Computed values

| compound | system | functional | remark | result |
|---|---|---|---|---|
| (V_O + F) complex near the SiO2/Si0.75Ge0.25(110) interface with Si0.75Ge0.25 coherently strained to Si | depth in a-SiO2 = 0.3 Å, relative to interface 1 | TASK | one site in one model; the same calculation in HSE06 missed its lab check | transition level above valence band of Si0.75Ge0.25 (+1/-1) 0.34 eV |
| interstitial Ge defect in the near-interface region of a HfO2/SiO2/Si0.75Ge0.25(001) stack with the Si0.75Ge0.25 strained to match Si | 0.9 Å into the Si0.75Ge0.25 from interface 4, the lower (001) face of Si0.75Ge0.25 against SiO2, bonded to 3 O at charge +2, bonded to 2 Si at charge -1 | r2SCAN meta-GGA | one site in one model; one charge is only metastable; its depth differs with its charge; the same calculation in HSE06 missed its lab check | transition level above valence band of Si0.75Ge0.25 (+2/+1) -0.39 eV; transition level above valence band of Si0.75Ge0.25 (+2/0) -0.59 eV |